When an O atom (neighbours Ga at 1.85 Å (which has 4 O), Ga at 1.85 Å (4 O), Zn at 1.99 Å (5 O)) in gallium zinc oxide (amorphous, 5 Ga per 1 Zn) (defect-free, melt-quenched sample 6, broadened by 1 eV, energy scale aligned to the experimental peak of ZnO) is calculated with r²SCAN with half a core hole (remark: such values missed their lab check; a learned potential made the glass), the onset energy of the oxygen K-edge NEXAFS spectrum at the 0.25 Mb level is 532.82 eV, the centroid energy of the O K-edge absorption spectrum between 528 and 548 eV is 539.32 eV, the location of the 1st of 3 maxima in the O K-edge absorption cross-section is 534.5 eV, the O K-edge absorption peak energy (2nd of 3 peaks) is 538.7 eV and the photon energy at the 3rd of 3 O K-edge absorption maxima is 544.5 eV.
We ran DFT-PBEsol on the band of the antisymmetric N-H stretch of NH2 bonded to Si (the higher in wavenumber of 2 such; one mode per cell) at the reacting site after the step N-H* + SiMe3(NMe2) → N-SiMe3* + HNMe2 on a-Si$_3$N$_4$ surface model with NH$_2$ and NH terminations (areal densities of 4.3 and 4.3 nm⁻², respectively) (lateral cell size 1.2 nm²) (remark: such values missed their lab check in r2SCAN+rVV10; one small patch, and a learned potential made the glass; the product may have lower forms) and found that its vibrational frequency in the harmonic approximation is 3487 cm^-1.
We ran rev-vdW-DF2 on SiH$_3$SiH$_2$ adsorbed on Mo(321) with an I precoverage of 5.4 nm⁻² (simulation cell of 1.11 nm² in the surface plane) (remark: this method missed its lab check on clean surfaces; an adsorbate has partly split; an adsorbed state may be short-lived) and found that its E$_{form}$ using SiH$_4$ gas and H$_2$ gas as references is -1.73 eV and its coverage-induced change in adsorption energy from the clean surface (positive if weaker) is 1.63 eV.
We ran r²SCAN on an unrelaxed geometry taken from a crystal on gaseous Co(C13H24N2)(CH2SiMe3)2 (C13H24N2 has SMILES Cc1c(C)[n+](C(C)(C)C)[c-]n1C(C)(C)C, CH2SiMe3 has SMILES C[Si](C)(C)[CH2-]) (derived from the crystal (space group P21/c, 4 formula units per primitive cell)) and found that its relative energy of the S = 1/2 state with respect to the S = 3/2 state is 55 kJ mol⁻¹ and its relative energy of the S = 5/2 state with respect to the S = 3/2 state is 364 kJ mol⁻¹.
When an O atom (neighbours Ga at 1.84 Å (which has 4 O), Zn at 1.84 Å (3 O), Ga at 1.87 Å (4 O); 3.2 Å from the defect) at an O vacancy (charge +2; the missing O was bonded to 2 Ga and 1 Zn; nearest metals Ga at 1.8 Å, Zn at 1.9 Å, Ga at 2.7 Å, In at 3.1 Å and Zn at 3.1 Å) in amorphous oxide with a metal composition of In:Ga:Zn = 1:3:6 (broadening of 1 eV, energy axis shifted so the ZnO peak matches experiment) is calculated with LAK with a full core hole on r²SCAN geometries (remark: not checked against measurements; a learned potential made the glass), the oxygen K-edge photoabsorption cross section at peak 1 of 3 is 0.95 Mb, the oxygen K-edge photoabsorption cross section at peak 2 of 3 is 0.91 Mb and the O K-edge XANES intensity at the top of peak 3 of 3 (as a cross section) is 0.49 Mb.
When La on Os's site in OsAl (space group Pm-3m) is calculated with RPBE on r²SCAN geometries (remark: not checked against measurements), the solution energy of La relative to bulk La and bulk Os is 2.83 eV.
When an ordered monolayer of the carboxylic acid C5H10O2 (R-COOH → RCOO* + ½ H2, R = butyl) on bare Pd(111) (4.36 molecules per nm², 2 per cell) is calculated with r²SCAN+rVV10 on rev-vdW-DF2 geometries (remark: not checked against measurements; r2SCAN+rVV10's magnetism here may be an artefact), the energy of reaction per attached molecule starting from the unfunctionalised substrate and the gas (negative if downhill) is -0.80 eV and the work function Φ of the uncoated substrate is 5.34 eV.
We ran DFT-HSE06 on Hf$_{Sb}$ in orthorhombic Sb$_2$Se$_3$ (space group No. 62) (Wyckoff position 4c, coordinated by 5 Se at an average distance of 2.84 Å) (remark: spin-orbit coupling matters here, and is left out; less sure for a partly filled d or f shell; this method missed its lab check) and found that its trap level E$_t$ − E$_v$ (+1/-1) is 1.25 eV and its trap depth E$_c$ − E$_t$ (+1/-1) is 0.20 eV.
When the O atom (of those within 4 Å) whose 1s level changes most at an O vacancy (charge +2) in gallium zinc oxide (amorphous, 1 Ga per 2 Zn) is calculated with LAK with a full core hole on r²SCAN geometries (remark: such values missed their lab check; a learned potential made the glass; most sites include a lasting rearrangement of the glass), the photon energy at which the O K-edge absorption cross-section rises to 0.25 Mb (mean of 31 sites, 1 eV broadening, calibrated on the experimental ZnO peak) is 532.03 eV, the lowest O K-edge XAS onset energy among 31 sites (at a cross section of 0.25 Mb, broadened by 1 eV, aligned to the experimental ZnO peak) is 530.70 eV, the 31-site maximum of the O K-shell photoabsorption threshold E$_{th}$ (0.25 Mb crossing, 1 eV smearing, calibrated to the experimental ZnO peak position) is 532.95 eV, the standard deviation (1σ) of the O K-edge absorption onset over 31 sites is 0.51 eV, the mean O K-edge leading-edge position at 0.25 Mb for the 5 sites with 2 Ga and 1 Zn in the first coordination shell (1 eV broadening, calibrated to the experimental ZnO peak position) is 532.30 eV and the mean O K-edge leading-edge position at 0.25 Mb for the 4 sites with 2 Ga and 2 Zn in the first coordination shell (1 eV broadening, calibrated to the experimental ZnO peak position) is 532.46 eV.
When a tetragonal TiAl$_3$(001) slab (space group No. 139) (relaxed 1×1 D0_22 slab (17.1 Å thick, cut at a 2.14 Å layer gap, Al termination opposite an Ti+Al termination), Ti+Al-terminated face, Al atom 0.06 Å below the outermost atom) is calculated with DFT-r2SCAN (remark: r2SCAN probably overstates the clean faces' magnetism), the out-of-plane displacement Δz from the bulk site (positive outward) is -0.10 angstrom, the in-plane displacement from the bulk position is 0.00 angstrom, the Bader effective charge Q is -0.49 e, the nearest Al–Ti separation is 2.703 angstrom and the on-site magnetic moment m is 0.00 μB.
We ran DFT-r2SCAN on ordered N-for-Si substitution (1 per 16 Si sites) in Si (space group No. 227) (R3m Si$_{15}$N cell, zero net charge, (111)[11$\bar{2}$] shear deformation with all other strains free to relax) (remark: the cell distorts with no load, and only one orientation of that was followed) and found that its bond length d of the most stretched Si–Si pair at a shear strain of 0% is 2.342 angstrom, its bond length d of the most stretched Si–Si pair at a shear strain of 1.4% is 2.343 angstrom, its bond length d of the most stretched Si–Si pair at a shear strain of 3.5% is 2.344 angstrom, its bond length d of the most stretched Si–Si pair at a shear strain of 7% is 2.348 angstrom, its bond length d of the most stretched Si–Si pair at a shear strain of 10.5% is 2.355 angstrom and its bond length d of the most stretched Si–Si pair at a shear strain of 12.2% is 2.359 angstrom.
When a freestanding rutile-type TiO$_2$ (P42/mnm) nanosheet with (110) faces and a thickness of 6 cation layers (2×1, bare, 2 La for Ti and 1 O vacancy per cell (38 Å²), dopants in the cation layer just beneath the outermost one) is calculated with r²SCAN+rVV10 (remark: not checked against measurements; the k-mesh can miss a band edge), the vacuum level on the side nearer the dopants minus the valence band edge energy is 7.73 eV, the ionisation energy of the far face is 7.70 eV, the electron affinity χ on the dopant side is 5.30 eV, the E$_{vac}$ − E$_{CBM}$ at the far surface is 5.28 eV and the computed electronic band gap (counting any surface states) is 2.4 eV.